Calculated properties

We ran optB88-vdW on beta-cristobalite SiO2 (I-42d) (+2.4% biaxial strain in the (100) plane) and found that its orientationally averaged effective hole mass (harmonic average) is 2.125 m_0.
When CuAu-ordered CuGaS2 is calculated with DFT (PBEsol), the orientationally averaged effective hole mass (harmonic average) is 0.264 m_0, the G_VRH is 35.75 GPa, the E_VRH is 94.62 GPa, the elastic stiffness constant C11 is 147.1 GPa and the elastic stiffness constant C12 is 47.02 GPa. In the lab, CuGaS2 (phase not stated) shows a hole mass of 0.69 m_e (average).
We ran rev-vdW-DF2 on GeAt2 (P63mc) (on the lattice of SnAt2) (remark: doubtful) and found that its orientationally averaged effective hole mass (harmonic average) is 0.691 m_0.
When RbVN2 (Fd-3m, #227) is calculated with DFT (PBEsol) (remark: doubtful), the orientationally averaged effective hole mass (harmonic average) is 0.254 m_0.
When LaCsSeTe (R3m, #160) is calculated with WC, the orientationally averaged effective hole mass (harmonic average) is 0.566 m_0.
When Ag2HfSeO6 (Fm-3m) is calculated with TASK (remark: doubtful), the orientationally averaged effective hole mass (harmonic average) is 2.131 m_0.
When B2 SrO (at 15 GPa) is calculated with r2SCAN meta-GGA (remark: doubtful), the orientationally averaged effective hole mass (harmonic average) is 0.802 m_0.
When C22H8NiO6S12 (P21/c, #14) (at 3 GPa) is calculated with rVV10 (remark: doubtful: the cell isn't fully relaxed), the orientationally averaged effective hole mass (harmonic average) is 1.333 m_0.